Computed values

Crystal & Case & Functional & Remark & Calculated E_gap (counting any defect levels) [eV] \\
\hline
tetragonal (P42/nmc) ZrO2 with Al on 6.25% of the cation sites and Ta on 6.25% of the cation sites & clamped to the polar phase's (001) plane at 0% biaxial strain, in its own lowest orientation, one quasi-random Zr28Al2Ta2O64 cell & PBEsol & not checked against measurements; the tetragonal cell is distorted, and is tetragonal only on average & 3.83 \\
vacancy-compensated Sc-doped Pca2₁ Hf0.5Zr0.5O2, Sc on 6.25% of cation sites and vacancies on 1.56% of O sites & (111) film, -3% biaxial strain, one Hf15Zr15Sc2O63 SQS & HSE06 on r2SCAN+rVV10 geometries & not checked against measurements & 4.99 \\
Ca-V co-doped wurtzite AlN with 4.17% Ca and 2.08% V on the cation sites & unstressed, disorder represented by a single Al45Ca2VN48 quasirandom cell & HSE06 & this method missed its lab check & 2.66 \\
tetragonal (P42/nmc) ZrO2 with Ce on 9.38% of the cation sites & stress-free, one quasi-random Zr29Ce3O64 cell & HSE06 on r2SCAN+rVV10 geometries & not checked against measurements & 4.15 \\